When a (0001) slab of Ir₃Cr (P6₃/mmc) (8.5 Å film) is calculated with r²SCAN, the surface energy is 2.55 J/m2.

We ran vdW-DF2 on a (11-20) slab of Al₃PtRu₄Ti₂ (R3m) (8.5 Å film) (remark: doubtful: it includes the strain energy of another functional's geometry) and found that its surface energy is 1.83 J/m2.

When a (010) film of Ba2YS3 (about 13 Å thick (on the ordered crystal's own axes), with Te for the outermost S) is calculated with r²SCAN, the density of states within about 0.2 eV of the Fermi level is 0.374 states/eV per atom.

When a Nb_Sn center in SnZrS₃Se (Imm2) (1 in 4) is calculated with LAK (remark: doubtful: it includes the strain energy of another functional's geometry), the substitution energy is -2.08 eV.

We ran GGA-PBEsol on a (010)-cut slab of Tl₂Se₅ (about 12 Å thick, with S for the outermost Se) and found that its mean distance to the nearest neighbour is 2.551 Å, its height between the outermost atoms is 11.87 Å and its distance from a replaced site to the nearest atom of the rest of the film is 2.434 Å.

We ran r²SCAN+D3(BJ)-ATM on a Si_P center in TiSrP₂O₈ (C2/c) (1 in 8) (remark: doubtful: it includes the strain energy of another functional's geometry) and found that its substitution energy is 1.53 eV.

When Pb₅Co₂Gd₂Si (Amm2) is calculated with GGA-PBEsol, the net magnetic moment is 1.38 μB/atom.

We ran GGA-PBEsol on InCoSc₃ (P6₃/mmc) and found that its density of states within about 0.2 eV of the Fermi level is 0.953 states/eV per atom, its shear modulus (Hill average) is 36.98 GPa, its Young's modulus (Hill average) is 94.60 GPa, its elastic constant C11 is 111.8 GPa, its elastic constant C12 is 48.77 GPa and its elastic constant C13 is 45.75 GPa.